DFT results

[GGA-PBEsol] MgZnO2 (R3m), -0.8% biaxial strain in the (0001) plane: E_strained − E_unstrained = 1.335 meV atom⁻¹, mean biaxial stress (tension positive) = -2.077 GPa
[GGA-PBEsol] monoclinic CdPb5Te6 (#12), +1% axial strain in the [100] direction: E_strained − E_unstrained = 0.476 meV atom⁻¹, uniaxial stress (tension positive) = 0.459 GPa
[rev-vdW-DF2] monoclinic Nb3Ta3Br16 (#8), ε_biax = -0.5% in the (001) plane: E_strained − E_unstrained = 0.537 meV atom⁻¹, mean biaxial stress (tension positive) = -0.668 GPa
[GFN1-xTB (tight binding)] WMoS3Se (P3m1), -1% biaxial strain in the (0001) plane (remark: doubtful: it relaxed to a cell whose proportions differ from the given one's by over 8%): E_strained − E_unstrained = 2.287 meV atom⁻¹, mean biaxial stress (tension positive) = -2.112 GPa